At the r2SCAN level, neutral antisite Ti on the Co sublattice in SnCoTi [P6<sub>3</sub>/mmc] (36-atom cell, chemical potentials of the pure elements) (remark: doubtful) shows a formation energy of 0.14 eV.
According to PET-OMat-S (machine-learned potential), VFe2Pb3 [Cmmm] has a θ<sub>D</sub> from elastic constants of 239.2 K.
According to BEEF-vdW, Cd incorporated on the Li sublattice in TiCu<sub>3</sub>LiTe<sub>4</sub> [P-43m] (substitution level 1/4) has a total magnetization of the cell of 0.998 μ_B and a largest single-site spin moment (m<sub>max</sub>) of 0.214 μ_B.
According to r2SCAN, a film with its surfaces parallel to the (001) planes of PdTiP (film thickness ~11 Å, plane indexed on the ordered lattice) has a density of states N(E) averaged over approximately E<sub>F</sub> ± 0.2 eV of 0.825 states/eV per atom.